Calculated properties

Compound  System  Method  Remark  Initial-state O 1s binding-energy shift from the perfect crystal (one atom 1.4 Å from the defect's centre) [eV]  Initial-state O 1s binding-energy shift from the perfect crystal (one atom 2.3 Å from the defect's centre) [eV]  Initial-state O 1s binding-energy shift from the perfect crystal (one atom 2.4 Å from the defect's centre) [eV]  Initial-state O 1s binding-energy shift from the perfect crystal (one atom 2.8 Å from the defect's centre) [eV]  Initial-state O 1s binding-energy shift from the perfect crystal (one atom 3.1 Å from the defect's centre) [eV]  Initial-state O 1s binding-energy shift from the perfect crystal (one atom 3.2 Å from the defect's centre) [eV]
α-quartz SiO2  defect pair of an O vacancy defect and an O vacancy defect, charge state 0  r2SCAN  such values missed their lab check  0.00  0.06  -0.05  0.05  -0.05  0.07